{"formula": "MgCdZn2Te4", "sg": "I-42m", "xc": "derived from our DFT code (r²SCAN) and from the RPA on the volume (on r²SCAN's orbitals)", "RPA contraction [%]": 1.0}
{"formula": "CaAg4Al2", "sg": "I4/mmm", "xc": "derived from our DFT code (r²SCAN) and from the RPA on the volume (on r²SCAN's orbitals)", "RPA contraction [%]": -0.5}
{"formula": "Cs5AgO2Te", "sg": "P4/mmm", "xc": "derived from our DFT code (r²SCAN) and from the RPA on the volume (on r²SCAN's orbitals)", "RPA contraction [%]": 1.9}
{"formula": "BaThSb2", "sg": "I4_1/amd", "xc": "derived from our DFT code (r²SCAN) and from the RPA on the volume (on r²SCAN's orbitals)", "RPA contraction [%]": 3.7}
{"formula": "Li2NbO3", "sg": "Immm", "xc": "derived from ABINIT (r²SCAN) and from the RPA on the volume (on r²SCAN's orbitals)", "RPA contraction [%]": -0.1}
{"formula": "Ag3Cu3P2S8", "sg": "P1", "xc": "derived from our DFT code (r²SCAN) and from the RPA on the volume (on r²SCAN's orbitals)", "RPA contraction [%]": -0.4}